First-principles data

rev-vdW-DF2 run on Nb1 Te4 W1 (P-6m2), antimony at the niobium position, 1 in every 4 substituted finished: length of lattice vector a = 3.580 angstrom, lattice constant c = 14.73 angstrom, mean dopant–neighbour distance over the 6 closest atoms = 3.016 angstrom, relative change in volume per atom = 4.707 %
DFT (LDA) run on ordered Ga0.5Al0.5P (P3m1) finished: length of lattice vector a = 3.820 angstrom, lattice constant c = 18.89 angstrom
DFT-PBE run on ordered Sn0.5Ge0.5Se2 (I-4), with +1.5% equibiaxial strain applied parallel to (001) finished: length of lattice vector a = 6.284 angstrom, lattice constant c = 9.846 angstrom
DFT-PBE run on BaSrPd4As4 (C2/m) finished: length of lattice vector a = 11.35 angstrom, b = 4.487 angstrom, lattice constant c = 9.006 angstrom
DFT-PBEsol run on MnCoPt3Ni3 (P4mm) finished: length of lattice vector a = 3.728 angstrom, lattice constant c = 7.243 angstrom
DFT-PBE run on Bi1 H6 Na1 (R-3) finished: length of lattice vector a = 5.061 angstrom, lattice constant c = 14.90 angstrom
DFT-r2SCAN run on CaF2-type nickel disilicide, germanium at the silicon position, 1 in every 16 substituted finished: length of lattice vector a = 5.406 angstrom, mean dopant–neighbour distance over the 4 closest atoms = 2.382 angstrom, relative change in volume per atom = 1.005 %
DFT-PBE run on FeSi-type PtGa, cadmium at the gallium position, 1 in every 16 substituted finished: length of lattice vector a = 4.994 angstrom, mean dopant–neighbour distance over the 7 closest atoms = 2.796 angstrom, relative change in volume per atom = 1.296 %
DFT-r2SCAN run on ordered InP0.6As0.4 (Cm), silicon at the arsenic position (site 1 of 2), Si doping level: 25% finished: length of lattice vector a = 14.04 angstrom, b = 4.176 angstrom, lattice constant c = 10.42 angstrom, mean dopant–neighbour distance over the 4 closest atoms = 2.584 angstrom, relative change in volume per atom = -0.305 %
PBE+D3(BJ) run on ordered InTe0.25S0.25Se0.5 (Cm) finished: length of lattice vector a = 16.89 angstrom, b = 4.082 angstrom, lattice constant c = 7.030 angstrom, density = 5.361 g/cm^3, mean nearest-neighbour (NN) spacing = 2.643 angstrom, conventional-cell β = 96.85 deg
DFT-r2SCAN run on ordered W0.6Mo0.4N (Cm), tantalum at the tungsten position (site 3 of 3), Ta doping level: 16.7% finished: length of lattice vector a = 7.568 angstrom, b = 2.869 angstrom, lattice constant c = 9.978 angstrom, mean dopant–neighbour distance over the 6 closest atoms = 2.181 angstrom, relative change in volume per atom = 0.617 %
DFT-PBEsol run on C3 Ge4 Si7 (R3m), phosphorus at the germanium position (next to 4 Si), P doping level: 8.33% finished: length of lattice vector a = 3.542 angstrom, lattice constant c = 63.35 angstrom, mean dopant–neighbour distance over the 4 closest atoms = 2.246 angstrom, relative change in volume per atom = -0.997 %